PBE+D3 predicts that Ga2CO(11-20) [P3m1] (6.6 Å film) (remark: doubtful: so small a gap may close between the k-points) has a calculated bandgap energy of 0.02 eV.
PBE gives HfPtSi(010) [Pnma] (7.7 Å film) a work function φ of 4.55 eV.
EAM (force field) gives FeW3 [Fm-3m] a cell volume per atom of 14.9 Å³ per atom.
LDA gives a (100)-oriented film of indium monobismuthide (about 10 Å thick, with Sb for the outermost Bi) a density of states within about 0.2 eV of the Fermi energy of 0.346 states/eV per atom.
PBEsol gives Ta4Fe4Bi3Sb [P-43m] an average electron effective mass of 0.37 mₑ.
PBEsol gives a (001)-oriented film of Sc2InN3 (about 10 Å thick ({110} on the underlying cubic axes), with Al for the outermost Sc) a ⟨dNN⟩ of 2.066 Å, a vertical distance between the top and bottom atoms of 7.824 Å and a substituent–host NN distance in the slab of 1.962 Å.
r2SCAN predicts that a neutral Te vacancy defect (VTe) (next to 3 Mg and 1 Zn) in Mg2CdZnTe4 [Cm] (32-atom cell) has a calculated maximum bandgap in the neighbourhood of the Fermi energy of 1.395 eV and a calculated E_LUMO − E_HOMO of 1.395 eV.
r2SCAN predicts that ordered W0.5Mo0.5N(11-20) [P3m1] (8.7 Å film) has a work function φ of 4.12 eV.
LDA gives CrB-type calcium monosilicide(100) (6.7 Å film) (remark: doubtful: it includes the strain energy of another functional's geometry) a surface energy per unit area of 1.20 J/m².
HSE06+D3(BJ) predicts that 3C-aluminium nitride has a calculated maximum bandgap in the neighbourhood of the Fermi energy of 4.552 eV and a calculated E_LUMO − E_HOMO of 4.552 eV. When it is measured, the band gap is 5.34 eV (zincblende).
r2SCAN gives a neutral N vacancy defect (VN) (site 1 of 8) in ScGa4Al3N8 [Pm] (32-atom cell) an average nearest-neighbor outward relaxation at the defect site of -0.108 Å and a maximum host-atom displacement of 0.133 Å.
PBEsol gives ordered AlAs0.5Sb0.5(11-20) [P3m1] (4.2 Å film) an E_vac − E_CBM of 3.83 eV.
PBEsol gives SbTiO3(11-20) [R3m] (5.6 Å film) (remark: doubtful: the gap is so narrow that the bands may be crossed or inverted) a calculated bandgap energy of 0.13 eV.
MACE-MPA-0 (machine-learned potential) gives fcc palladium(111) (11.2 Å film) a surface energy per unit area of 1.35 J/m². Measurements on Pd (fcc, Fm-3m) find a mean surface energy of 2.1 J/m².
PBE predicts that C11b Ti2Pd has a density of states within about 0.2 eV of the Fermi energy of 0.660 states/eV per atom and a ⟨vF⟩ of 4.037 10⁵ m/s.
rev-vdW-DF2 gives a neutral Se antisite on the Pd site (SePd) in PtPdSe2S2 [P2_1/c] (24-atom cell, from the pure elements) an E_form of 1.59 eV.